Compound & Symmetry & Case & measured & Method & Result \\
\hline
Ca$_{2}$ScAuO$_{6}$ & Fm$\bar{3}$m, cubic & - & - & vdW-DF3-opt1 & lowest optical phonon at the zone centre (negative if imaginary) -234.8 cm⁻¹ \\
ordered Ga$_{0.4}$Al$_{0.6}$P$_{0.6}$As$_{0.4}$ & Imm2, orthorhombic & pressure: 3 GPa & - & r2SCAN meta-GGA & lowest optical phonon at the zone centre (negative if imaginary) 83.03 cm⁻¹; mean electronic relative permittivity 8.437; long-wavelength refractive index (mean over directions) 2.905 \\
Sc3ZnN & Pm-3m & - & - & DFT-LDA & lowest optical phonon at the zone centre (negative if imaginary) 138.3 cm⁻¹ \\
AuInSb$_{2}$ & P4/mmm, tetragonal & - & - & DFT (PBEsol) & lowest optical phonon at the zone centre (negative if imaginary) 36.77 cm⁻¹ \\
In$_{4}$AlGaN$_{6}$ & Pm, monoclinic & - & - & HSE06 hybrid DFT & lowest optical phonon at the zone centre (negative if imaginary) 82.58 cm⁻¹ \\
AlAs (aluminum arsenide) & - & (001) plane strained biaxially by +0.75% & unstrained AlAs (F-43m): thermal conductivity = 84 W/(m K) (bulk, approximate value), thermal conductivity = 0.8 W/(cm K) (300 K); unstrained AlAs (zincblende, F-43m): thermal conductivity = 91 W/(m K) (298 K) & DFT (PBEsol) & lowest optical phonon at the zone centre (negative if imaginary) 349.4 cm⁻¹; mean lattice thermal conductivity at 300 K 72.35 W/(m K); lattice thermal conductivity across the c axis at 300 K 72.98 W/(m K); lattice thermal conductivity along the c axis at 300 K 71.08 W/(m K); mean lattice thermal conductivity at 300 K with a single isotope of each element 72.35 W/(m K) \\
BaHgSbH & P4/nmm, tetragonal & - & - & HSE06 hybrid DFT & lowest optical phonon at the zone centre (negative if imaginary) 27.13 cm⁻¹ \\
TiMo$_{3}$S$_{6}$Te$_{2}$ & P3m1, trigonal & (0001) plane strained biaxially by +1.5% & - & r2SCAN+D3(BJ) & lowest optical phonon at the zone centre (negative if imaginary) 17.62 cm⁻¹ \\
SrRuHgH$_{6}$ & R3m, rhombohedral & - & - & PBE0 & lowest optical phonon at the zone centre (negative if imaginary) 54.01 cm⁻¹ \\
cubic titanium trialuminide & - & (001) plane strained biaxially by +1% & - & r2SCAN meta-GGA & lowest optical phonon at the zone centre (negative if imaginary) 260.7 cm⁻¹ \\
Mg$_{2}$NiPd & Fm$\bar{3}$m, cubic & using the Mg$_{2}$NiCu cell parameters & - & DFT (PBEsol) & lowest optical phonon at the zone centre (negative if imaginary) 135.5 cm⁻¹ \\
V$_{2}$Sn & I4/mmm, tetragonal & (100) plane strained biaxially by -1% & - & PET-OMat-S (machine-learned potential) & lowest optical phonon at the zone centre (negative if imaginary) 179.5 cm⁻¹ \\
L12 CrNi$_{3}$ & Pm$\bar{3}$m, cubic & uniaxial strain ∥ [001]: -2% & - & r2SCAN meta-GGA & lowest optical phonon at the zone centre (negative if imaginary) 211.7 cm⁻¹ \\
Ir$_{5}$Ni & P4/mmm, tetragonal & (110) plane strained biaxially by +1% & - & DFT (PBEsol) & lowest optical phonon at the zone centre (negative if imaginary) 75.46 cm⁻¹ \\
HfPt3S8 & P-3m1 & +1.5% biaxial strain in the (0001) plane & - & rVV10 & lowest optical phonon at the zone centre (negative if imaginary) 22.47 cm⁻¹ \\
Hf$_{2}$TiAl & Fm$\bar{3}$m, cubic & - & - & PET-OMat-S (machine-learned potential) & lowest optical phonon at the zone centre (negative if imaginary) 105.3 cm⁻¹ \\
Ta$_{8}$In & I4/mmm, tetragonal & - & - & r2SCAN meta-GGA & lowest optical phonon at the zone centre (negative if imaginary) 69.79 cm⁻¹ \\
TiWS$_{2}$Te$_{2}$ & P$\bar{6}$m2, hexagonal & - & - & r2SCAN+rVV10 & lowest optical phonon at the zone centre (negative if imaginary) 30.21 cm⁻¹ \\
ordered In$_{0.25}$Ga$_{0.75}$Te$_{0.5}$S$_{0.5}$ & P3m1, trigonal & - & - & PET-OMat-S+D3(BJ) (machine-learned potential) & lowest optical phonon at the zone centre (negative if imaginary) 13.82 cm⁻¹ \\
ordered Hg$_{0.2}$Cd$_{0.8}$S$_{0.2}$Se$_{0.8}$ & R3m, rhombohedral & - & - & r2SCAN meta-GGA & lowest optical phonon at the zone centre (negative if imaginary) 19.17 cm⁻¹ \\
Ga$_{2}$NP & R3m, rhombohedral & (0001) plane strained biaxially by -3% & - & SevenNet-0 (machine-learned potential) & lowest optical phonon at the zone centre (negative if imaginary) 55.40 cm⁻¹ \\
MgNbIrZn & F-43m & - & - & HSE06 hybrid DFT & lowest optical phonon at the zone centre (negative if imaginary) 113.3 cm⁻¹ \\
ordered Cd$_{0.2}$Zn$_{0.8}$S$_{0.6}$Te$_{0.4}$ & R3m, rhombohedral & pressure: 4 GPa & - & r2SCAN meta-GGA & lowest optical phonon at the zone centre (negative if imaginary) 24.11 cm⁻¹ \\
ordered In$_{0.5}$Al$_{0.25}$Ga$_{0.25}$As$_{0.5}$Sb$_{0.5}$ & Pm, monoclinic & (001) plane strained biaxially by -3% & - & r2SCAN meta-GGA & lowest optical phonon at the zone centre (negative if imaginary) 41.94 cm⁻¹ \\